| Crystal | Symmetry | Method | Remark | Highest optical phonon frequency at Γ [cm^-1] |
|---|---|---|---|---|
| orthorhombic LaFe2AlO6 | Imm2 | CHGNet 0.3.0 (machine-learned potential) | without LO-TO splitting | 639 |